{"compound": "Ba3ZrTi2O9 (barium zirconium titanium oxide)", "space_group": "Cmm2", "method": "PBEsol", "remark": "doubtful", "hole mass (harmonic mean over directions) [m_e]": 1.224}
{"compound": "CdZn4Se5 (cadmium zinc selenide)", "space_group": "R3m", "method": "LAK", "hole mass (harmonic mean over directions) [m_e]": 0.447}